DFT results

Formula, Symmetry, Functional, ρ [g/cm³], Mean NN distance [Å], Lattice parameter a [Å], Lattice parameter c [Å], Average Sc-site bond length (6 nearest neighbors) [Å]
Sr2ScTaO6, R-3, PBEsol, 6.345, 2.106, 5.706, 13.84, 2.086